First-principles data

## amorphous indium gallium zinc oxide with an atomic ratio of In:Ga:Zn = 2:2:1, O atom (bonded to 1 In, 1 Ga and 1 Zn; 3.42 Å from the defect) at interstitial H (charge +1; as a hydroxyl; nearest metals Zn at 2.5 Å, Zn at 2.7 Å, Ga at 2.8 Å, In at 2.8 Å and In at 2.9 Å)
r²SCAN results
remark: such values missed their lab check; a learned potential made the glass
¹⁷O quadrupolar coupling constant C_Q: 4.51 MHz
quadrupole asymmetry parameter η: 0.60

## 4H-silicon carbide in No. 186, Zn replacing C, 4H, C(h) site, charge state +1, 3 unpaired electrons, free-carrier scattering neglected, defect concentration 1×10²⁰ cm⁻³, directionally averaged
r²SCAN + T-matrix and Boltzmann transport results
remark: this method missed its lab check on dopants that give free carriers; the defect's scattering is probably a little low; leaves out scattering by the defect's spin or reorientation
loss of lattice thermal conductivity (LTC) at 300 K: 60 %
1/κ_defective − 1/κ_pristine at 300 K: 3.5 m K/kW

## amorphous Mo80N20 (a-Mo80N20), prepared by the melt-quenching technique
r²SCAN on PBEsol geometries results
remark: a learned potential made the glass
DOS at EF: 0.65 states/(eV atom)

## a free-standing (0001) film of 10 cation layers cut from wurtzite (P63mc) AlN, 2×2 cell, with 3 × (F⁻ added on the positive face and H⁺ added on the negative face) per 33 Å² cell
r²SCAN+rVV10 results
remark: not checked against measurements
relaxation of the metal-layer spacing d_1,2 compared with the bulk crystal (first layer on the positive side of the polarization): 0.4 %
relaxation of the metal-layer spacing d_2,3 compared with the bulk crystal (first layer on the positive side of the polarization): 0.5 %
relaxation of the metal-layer spacing d_3,4 compared with the bulk crystal (first layer on the positive side of the polarization): 0.4 %
relaxation of the metal-layer spacing d_4,5 compared with the bulk crystal (first layer on the positive side of the polarization): 0.4 %
relaxation of the metal-layer spacing d_5,6 compared with the bulk crystal (first layer on the positive side of the polarization): 0.3 %
relaxation of the metal-layer spacing d_6,7 compared with the bulk crystal (first layer on the positive side of the polarization): 0.3 %

## a single Pt adatom on bare β-Mo2N(001)
r²SCAN+rVV10 results
remark: this method missed its lab check on metal adatoms; the slab's magnetism may be an artefact
E_ads (vs. isolated atom, negative = bound): -6.126 eV

## HBr adsorbed on fluorinated β-Ga2O3(010) with 2.9 terminal and 8.7 bridging F per nm², coverage 0.73 per nm², reacted: split into Br (on Ga) and H (on F), 1 Br-H bond opened
r²SCAN+rVV10 results
remark: not checked against measurements; the surface is metastable, as it has a lower form; other products may be lower
adsorption energy with surface reaction, referenced to the gas-phase molecule (exothermic negative): -1.06 eV

## monoclinic zirconia in No. 14, Os replacing Zr, global-minimum configuration found for each charge state
DD-r²SCAN results
remark: the supercell may bias an open shell's anisotropy; not checked against measurements
slope of defect formation energy vs. (001) biaxial tensile strain, charge state +1, Fermi level at VBM: 156 meV/%
strain coefficient of the formation energy for uniaxial stress along [100], tension positive, charge state q = +1, EF = VBM: 41 meV/%

## the gas-phase reaction SO2Cl2 → SOCl2 + O
a collision-limit estimate on CCSD(T)//PBE0-D3(BJ) results
remark: not checked against measurements
upper bound on log10(k∞/s⁻¹) at 200 °C: -24.4
upper bound on log10(k∞/s⁻¹) at 300 °C: -17.0
upper bound on log10(k∞/s⁻¹) at 400 °C: -11.7

## clean (110) facet of W, bis(ethylcyclopentadienyl)ruthenium adsorbed on a full inhibitor layer of 3-hexyne (bound by hexyne → C6H9* + ½ H2; 3.4 per nm²), less one molecule per cell,, 1.48 nm² periodic slab model
r²SCAN+rVV10 results
shortest H···H distance between the molecule and an inhibitor: 2.21 Å
Ru height of the precursor above the pristine layer's top heavy atom: 1.8 Å
Bader charge of the adsorbate: -0.01 e

## amorphous InGaZnO4 cooled from the melt at 270 K/ps, In atom (bonded to 6 O at 2.12 to 2.32 Å), pristine, quenched model 2
r²SCAN with semicore states results
remark: such values missed their lab check, which had only other elements; a learned potential made the glass
¹¹⁵In quadrupolar coupling constant C_Q: -163 MHz

## Si(CH3)3 adsorbed on the Ni(111) surface
rev-vdW-DF2 results
remark: this method missed its lab check
ΔE_form with CH4, SiH4 and H2 gases as the energy reference: -0.27 eV

## Al2O3, recoiling Al atom, corundum structure, bonded to 6 O, 190-atom cell at 0 K, kicked along [1 -0.12 -0.88 -0.05], 38° from pointing at a bonded neighbour, on a line that passes 0.8 Å from the Al atom 2.7 Å ahead, one trajectory after a recoil of 81 eV
r²SCAN molecular dynamics results
displacement of the primary knock-on atom from its lattice site at 407.78 fs: 0.14 Å